DFT results

According to MS0, ordered CaMgSi0.25Ge0.75 (I4mm, #107) (remark: doubtful: it includes the strain energy of another functional's geometry) has a ΔE_f of -0.50 eV per atom.
According to GGA-PBEsol, a (100) slab of Nb2Mo3 (C2/m, #12) (film thickness 19.4 Å) has a surface energy γ of 2.94 J/m2.
According to TM, the neutral point defect V_Nb in ZrNbCo4 (F-43m, #216) (24-atom supercell, referenced to the pure elements) (remark: doubtful: it includes the strain energy of another functional's geometry) has an E_form of 1.78 eV.
According to optB88-vdW, the point defect Ga_Si (6-fold site) in BaAu6Si8 (R-3, #148) (on 1 of 16 sublattice sites) has a DOS near E_F (about ±0.4 eV) of 0.377 states/eV per atom.
According to AM05, an atomically thin sheet of TiCl3 (titanium trichloride) has a WF of 4.90 eV.
At the HSE06+D3(BJ) level, an atomically thin sheet of InGeTe3 (P-31m, #162) (layer number N = 1) shows a computed electronic band gap of 1.59 eV.
At the MS-B86bl level, Zr6Al2P (P-62m, #189) (remark: doubtful: it includes the strain energy of another functional's geometry) shows a ΔE_f of -0.63 eV per atom.
At the DFT-LDA level, Ge substituting for P in CaPS3 (P21/c) (1 in 8) shows a net spin magnetic moment per cell of 0.989 μ_B and a maximum site-projected spin moment of 0.154 μ_B.
According to PBEsol+DMFT, SrCuTeO6 (P312, #149) has a largest lasting magnetic moment of any d shell in the paramagnetic regime of 0.287 μ_B and a largest instantaneous d-electron local moment of 0.989 μ_B.
At the r²SCAN level, the point defect Sb_Ta (next to 13 Ta and 1 Te) in a sheet of Ta5Te2 (on 1 of 20 sublattice sites) shows a cell parameter a of 3.442 angstrom, a vertical height h between the lowest and highest atoms of 9.546 angstrom, a doped-site bond distance d_avg, averaged over the 14 nearest neighbours of 3.125 angstrom and a ΔA_atom/A_atom of -0.945 %.
According to r2SCAN+D3(BJ)-ATM, the point defect Sb_Se (site 3 of 4) in AsSe2 (C2/m, #12) (on 1 of 24 sublattice sites) has a ΔE_sub of 0.59 eV.
According to r2SCAN+rVV10, the neutral point defect Cl_i in Cs2ThCl6 (P-3m1, #164) (27-atom supercell, referenced to the pure elements) (remark: doubtful: it includes the strain energy of another functional's geometry) has an E_form of 1.06 eV.